First-principles data

LAK on r2SCAN geometries predicts that a Ga atom (bonded to 5 O; 2.97 Å from the defect) at interstitial H (charge -1; as a hydroxyl; nearest metals Ga at 2.4 Å, Ga at 2.6 Å, Zn at 2.9 Å, In at 2.9 Å and Zn at 3.0 Å) in amorphous InGaZnO4 (remark: such values missed their lab check; a learned potential made the glass; it may ionize in a larger cell; metals trap two of the electrons, and in HSE06 such forms are almost never as stable as charge +1; includes a lasting rearrangement of the glass; the sign means little, as η is near 1) has a ⁷¹Ga quadrupole coupling constant (C_Q) of 17.3 MHz.